Simulation summary

a Ge dangling bond (backed by three Ge) near the interface of nitrided GeO2 on Ge(001), 0.9 Å into the Ge from interface 1 by HSE06 (remark: one site in one model; this method missed its lab check) -> A_iso(73Ge) of the atom with the highest spin population, q = 0 -154.2 MHz
Si₂Ge≡Ge• centre near the SiO2/relaxed Si0.75Ge0.25(001) interface, depth in Si0.75Ge0.25 = 1.4 Å, relative to interface 1 by HSE06 (remark: one site in one model; this method missed its lab check) -> A_iso(73Ge) of the atom with the highest spin population, q = 0 -151.9 MHz
Si vacancy near the interface of pseudomorphic Si0.5Ge0.5 on Si(001), d = 0.7 Å into Si from interface 1, site coordinated by 1 Ge and 3 Si atoms by HSE06 (remark: one site in one model; the defect moves or rebonds away from this site; this method missed its lab check) -> A_iso(73Ge) of the atom with the highest spin population, q = -1 -189.2 MHz